Calculated properties

LDA predicts that a neutral aluminum vacancy in hexagonal AgAl (P-6m2) (supercell size: 36 atoms, chemical potential limit: Al-rich) has a formation energy of 0.17 eV.

PW91 predicts that a (10-11)-oriented T2-MgAl2C2 surface (d_slab = 5.2 Å) (remark: doubtful: it includes the strain energy of another functional's geometry) has a surface energy of 1.45 J/m².